First-principles data

## CsCl-type TbCd
r2SCAN meta-GGA results
mean Bader atomic volume of terbium: 20.5 Å³
mean Bader atomic volume of cadmium: 31.8 Å³

## La2Rh3AuAs4 in P-4m2
r2SCAN meta-GGA results
mean Bader atomic volume of lanthanum: 21.1 Å³
mean Bader atomic volume of rhodium: 18.6 Å³
mean Bader atomic volume of gold: 21.0 Å³
mean Bader atomic volume of arsenic: 18.4 Å³

## NdTiO3 in Pnma
r2SCAN+U results
mean Bader atomic volume of neodymium: 15.9 Å³
mean Bader atomic volume of titanium: 7.8 Å³
mean Bader atomic volume of oxygen: 12.7 Å³

## Cs2Li3I5 in C2/m
r2SCAN+rVV10 results
mean Bader atomic volume of cesium: 39.9 Å³
mean Bader atomic volume of lithium: 4.2 Å³
mean Bader atomic volume of iodine: 57.0 Å³

## K2Bi(IO3)5 in Aem2
r2SCAN meta-GGA results
mean Bader atomic volume of potassium: 20.6 Å³
mean Bader atomic volume of bismuth: 16.5 Å³
mean Bader atomic volume of iodine: 16.5 Å³
mean Bader atomic volume of oxygen: 16.7 Å³

## Ca2SnGeSe4 in P2/m
r2SCAN+rVV10 results
mean Bader atomic volume of calcium: 13.9 Å³
mean Bader atomic volume of tin: 22.6 Å³
mean Bader atomic volume of germanium: 19.3 Å³
mean Bader atomic volume of selenium: 33.7 Å³

## HfAgSi in P-6m2
r2SCAN meta-GGA results
mean Bader atomic volume of hafnium: 14.5 Å³
mean Bader atomic volume of silver: 18.6 Å³
mean Bader atomic volume of silicon: 17.9 Å³

## MgHfRhZn in F-43m
r2SCAN meta-GGA results
mean Bader atomic volume of magnesium: 5.5 Å³
mean Bader atomic volume of hafnium: 14.7 Å³
mean Bader atomic volume of rhodium: 26.7 Å³
mean Bader atomic volume of zinc: 19.2 Å³